We ran r2SCAN on Y2NiGaSn5 (space group Amm2) and found that its G is 42 GPa and its Young's modulus (Y) is 106 GPa. We ran r²SCAN+U on SrMn2O(PO4)2 (space group C2) and found that its G is 32 GPa and its Young's modulus (Y) is 84 GPa. When Ti2ON (space group R-3m) is calculated with r2SCAN, the G is 138 GPa and the Young's modulus (Y) is 350 GPa. When Sr2Cu3O5 (space group Cmmm) is calculated with r²SCAN+U, the G is 57 GPa and the Young's modulus (Y) is 148 GPa. We ran r2SCAN on W2Mn3Si (space group P63/mmc) and found that its G is 158 GPa and its Young's modulus (Y) is 391 GPa. We ran r2SCAN on TaMnSi (space group P-62m) and found that its G is 112 GPa and its Young's modulus (Y) is 275 GPa. We ran r²SCAN+rVV10 on Cs3Bi (space group Fm-3m) and found that its G is 5 GPa and its Young's modulus (Y) is 14 GPa. When MnCoAs (space group Pnma) is calculated with r2SCAN, the G is 66 GPa and the Young's modulus (Y) is 160 GPa.